Calculated properties

Formula & System & Theory & Remark & Work function φ [eV] \\
\hline
Ga2STe2 & sheet & PBEsol & doubtful & 5.47 \\
MoReS$_{4}$ & freestanding sheet, +1.5% biaxial strain in its plane & PBEsol & - & 4.49 \\
niobium disulfide & freestanding sheet, on the lattice of MoS2 & HSE06 & doubtful: this k-mesh is coarse for a metal & 5.42 \\
vanadium ditelluride & freestanding sheet, on the lattice of MoTe2 & LDA & - & 5.22 \\
ordered TiS$_{1.5}$Se$_{0.5}$ & freestanding sheet & r²SCAN & - & 5.66 \\
S$_{7}$SeSn$_{2}$Ti$_{2}$ & freestanding sheet & LDA & doubtful & 6.23 \\
molybdenum ditelluride & freestanding sheet, +3% biaxial strain in its plane & r²SCAN & - & 4.91 \\
NbSSe & freestanding sheet & PBE & doubtful & 5.64 \\
YVS6 & sheet, +4.8% biaxial strain in its plane & r2SCAN+rVV10 & doubtful & 6.44 \\
Cd$_{4}$S$_{2}$SeTe & freestanding sheet & HSE06 & doubtful: the step to a band edge, which was taken from another method's bands, may not hold here & 4.38 \\
MoReSe4 & sheet & LDA & - & 4.58 \\
titanium diselenide & freestanding sheet & PBEsol & - & 5.34 \\